DFT results

triclinic Ga2InSc6Al3N12 in P-1, no. 2 by hybrid DFT (HSE06) (remark: doubtful: it includes the strain energy of another functional's geometry) -> energy of mixing from AlSc2InN4 and AlSc2GaN4 in the P2/m structure 6.830 meV/atom